Calculations on Ru3AgS3 (P63/m, no. 176) with PET-MAD-S 1.6 (machine-learned potential) yield an E_form of -0.16 eV/atom.

Calculations on Sc2YN3 (P-3m1, no. 164) with PW91 yield an E_form of -2.09 eV/atom.

With r2SCAN, we obtain for NbSiC2 (P63mc, no. 186) (remark: doubtful: it includes the strain energy of another functional's geometry) an E_form of 0.03 eV/atom.

Calculations on In2BiSbTe4 (C2/m, no. 12) with PET-OMat-S (machine-learned potential) yield an E_form of -0.22 eV/atom.

Calculations on ordered Mg0.25Cd0.75S (Pm, no. 6) with PBEsol yield an E_form of -0.82 eV/atom.

Calculations on lithium tetrafluoroaluminate (P-43m, no. 215) with PBEsol yield an E_form of -3.26 eV/atom.

With LDA, we obtain for Co2NiCu (R3m, no. 160) (remark: doubtful: it includes the strain energy of another functional's geometry) an E_form of 0.04 eV/atom.

Calculations on LuEr2Mn2Si3 (Cmcm, no. 63) with PBE yield an E_form of -0.64 eV/atom.

With PBE, we obtain for BaPd2CTe (P4mm, no. 99) (remark: doubtful: it includes the strain energy of another functional's geometry) an E_form of -0.06 eV/atom.

With PBE, we obtain for ordered Ba0.5Ca0.5ZrO3 (P4/mmm, no. 123) (remark: doubtful: it includes the strain energy of another functional's geometry) an E_form of -3.32 eV/atom.

Calculations on Cs2AgCrF6 (P-3m1) with PBE+U yield an E_form of -2.73 eV/atom.

With PBEsol, we obtain for a freestanding sheet of ordered Ge0.25Sn0.75O an E_form of -1.18 eV/atom.

With SCAN, we obtain for PdSe (Fm-3m) (remark: doubtful: it includes the strain energy of another functional's geometry) an E_form of -0.23 eV/atom.

With WC, we obtain for Pt3PdSi2 (Amm2, no. 38) (remark: doubtful: it includes the strain energy of another functional's geometry) an E_form of -0.70 eV/atom.

With PBE, we obtain for PbSnS2 (R-3m, no. 166) an E_form of -0.48 eV/atom.

With rev-vdW-DF2, we obtain for WCrS4 (P-6m2, no. 187) an E_form of -0.89 eV/atom.

Calculations on Pb3HfZr2O9 (P4/mmm, no. 123) with PBE yield an E_form of -2.49 eV/atom.

With PBEsol, we obtain for BaCaMgTeO6 (F-43m, no. 216) an E_form of -2.37 eV/atom.

Experimentally, Al2ZnO4 (Fd-3m) has a formation enthalpy of -2067 kJ/mol (cubic). Calculations on Al2ZnO4 spinel with LDA (remark: doubtful: it includes the strain energy of another functional's geometry) yield an E_form of -2.94 eV/atom.

With LAK, we obtain for W6C5 (C2/m, no. 12) (remark: doubtful: it includes the strain energy of another functional's geometry) an E_form of 0.19 eV/atom.

Calculations on Zr2CoCu (Pm, no. 6) with r2SCAN (remark: doubtful: it includes the strain energy of another functional's geometry) yield an E_form of -0.19 eV/atom.

With PBEsol, we obtain for In2GaAs3 (Imm2, no. 44) an E_form of -0.23 eV/atom.

Calculations on In3ScO6 (R-3, no. 148) (R-3 order with 12% unlike pairs) with MACE-MPA-0 (machine-learned potential) yield an E_form of -2.20 eV/atom.

Calculations on FeCoS2 (R-3m, no. 166) with PET-OMat-S (machine-learned potential) yield an E_form of -0.12 eV/atom.

Experiment gives SrH2 (α, PbCl2 type, Pnma) a formation enthalpy of -177 kJ/mol (298 K). Calculations on strontium hydride (Fm-3m, no. 225) with r2SCAN yield an E_form of -0.63 eV/atom.

With r²SCAN+rVV10, we obtain for Pb2SeCTe5 (P3m1, no. 156) an E_form of 0.38 eV/atom.

Calculations on ordered HfNbSi1.5Ge0.5 (Pm, no. 6) with LAK (remark: doubtful: it includes the strain energy of another functional's geometry) yield an E_form of -0.58 eV/atom.

Calculations on Na2KInF6 (Fm-3m, no. 225) with PBEsol yield an E_form of -2.51 eV/atom.

Calculations on Ga4B3P7 (Cm, no. 8) with PBEsol+D3(BJ) (remark: doubtful: it includes the strain energy of another functional's geometry) yield an E_form of -0.22 eV/atom.

With r²SCAN+D3(BJ), we obtain for NbPtSe4 (P2/m, no. 10) an E_form of -0.56 eV/atom.

With PET-OMat-S (machine-learned potential), we obtain for MoSi2C3 (P63mc) an E_form of 0.10 eV/atom.

Experimentally, ZrO2 (monoclinic, P21/c) has a formation enthalpy of -1080 kJ/mol (298 K). Calculations on c-zirconia with PBE yield an E_form of -3.32 eV/atom.